{"formula": "Pt5S5Se3Te2", "sg": "P3m1", "case": "neutral hydrogen interstitial (H_i), 45-atom cell", "xc": "DFT (r2SCAN)", "DOS near EF (about ±0.4 eV) [states/eV per atom]": 0.202}
{"formula": "Zr3Ti3FeSe2", "sg": "P31m", "xc": "mBEEF", "DOS near EF (about ±0.4 eV) [states/eV per atom]": 0.735}